Computed values

[r²SCAN+rVV10] single Sr atom on S-deficient freestanding monolayer 1H-WS2, one S atom removed from the top surface, where the adatom comes to rest after approaching the upper face: Bader charge of Sr = 1.49 e, Hirshfeld magnetic moment of Sr = 0.17 μB, net spin moment = 2 μB, r_min(Sr–W) = 3.28 Å
[r²SCAN+rVV10] single Sr atom on freestanding h-BN monolayer with a 21.8° tilt grain boundary of pentagon-heptagon (5-7) pairs containing B-B bonds, where the adatom comes to rest after approaching the upper face: Bader charge of Sr = 0.80 e, Hirshfeld magnetic moment of Sr = 1.07 μB, net spin moment = 2 μB, r_min(Sr–N) = 2.75 Å, r_min(Sr–B) = 2.87 Å
[rev-vdW-DF2] single Sr atom on S-deficient freestanding monolayer 1H-TaS2, one S atom removed from the top surface, where the adatom comes to rest after approaching the upper face: Bader charge of Sr = 1.54 e, Hirshfeld magnetic moment of Sr = 0.00 μB, net spin moment = 0 μB, r_min(Sr–S) = 2.83 Å
[r2SCAN] tetragonal strontium titanium trioxide, Vac_Ti defect, charge -4, atom: Sr with 12 O at 2.57 to 2.98 Å, 3.2 Å from the defect: net Bader charge on Sr in the ground state = 1.62 e, Δq_Bader(Sr) relative to the pristine bulk = -0.01 e